First-principles data

At the DFT-PBEsol level, rhombohedral Al$_2$CuRu (R3m) (with the lattice vectors of AgCuAl$_2$) (remark: doubtful) shows a mean Fermi velocity of 4.518 10⁵ m/s.
According to WC, W3IrPt2 (P4/mmm) (on the lattice of Nb3IrPt2) has a density of states within about 0.2 eV of the Fermi level of 0.761 states/eV per atom.
According to PET-MAD-S 1.6 (machine-learned potential), tetragonal Pt$_2$YBa (P4/mmm) has a formation energy of -1.09 eV/atom.
According to GFN1-xTB (tight binding), tetragonal ordered Sn$_{0.125}$Si$_{0.875}$ (P$\bar{4}$m2) (+1.2% (001) biaxial strain) has an energy relative to the unstrained cell of 2.305 meV/atom and a mean in-plane stress, positive in tension of 1.342 GPa.